Crystal; Symmetry; System; Method; Remark; Result
SiC; F-43m; recoiling C atom, bonded to 4 Si, 184-atom cell at 0 K, kicked about 3° off [111], 68° from pointing at a bonded neighbour, on a line that passes 1.6 Å from the Si atom 3.2 Å ahead, one trajectory after a recoil of 20.6 eV; RPBE on r2SCAN geometries; not checked against measurements; highest potential energy of any trajectory frame, referenced to the ideal crystal 16.32 eV
Si3N4; -; recoiling Si atom, β-Si3N4 structure, bonded to 4 N, 182-atom cell at 0 K, kicked about 3° off [11-20], 25° from pointing at a bonded neighbour, on a line that passes 0.7 Å from the N atom 1.6 Å ahead, one trajectory after a recoil of 39.1 eV; HSE06 on r2SCAN geometries; not checked against measurements; highest potential energy of any trajectory frame, referenced to the ideal crystal 33.06 eV
MgO; Fm-3m; recoiling Mg atom, bonded to 6 O, 184-atom cell at 0 K, kicked along [-0.03 0.87 1], 41° from pointing at a bonded neighbour, on a line that passes 0.2 Å from the Mg atom 3.0 Å ahead, one trajectory after a recoil of 39.1 eV; PBEsol on r2SCAN geometries; not checked against measurements; highest potential energy of any trajectory frame, referenced to the ideal crystal 23.36 eV
Si; Fd-3m; recoiling Si atom, bonded to 4 Si, 144-atom cell at 0 K, kicked about 3° off [211], 22° from pointing at a bonded neighbour, on a line that passes 0.9 Å from the Si atom 2.2 Å ahead, one trajectory after a recoil of 15.7 eV; r2SCAN molecular dynamics; -; "PE at 37.19 fs, referenced to the perfect lattice 8.75 eV; PE at 55.62 fs, referenced to the perfect lattice 11.47 eV; PE at 83.08 fs, referenced to the perfect lattice 13.24 eV"